Calculated properties

La2IrRhB2N2 (P-4m2), (001) surface, 22.5 Å film by DFT-PBEsol -> surface energy γ 1.0 J m⁻²
ordered Zr3In0.5Al0.5 (Pm-3, cubic) by DFT-HSE06 -> average DOS within approximately ±0.4 eV of the Fermi level 0.865 states/eV per atom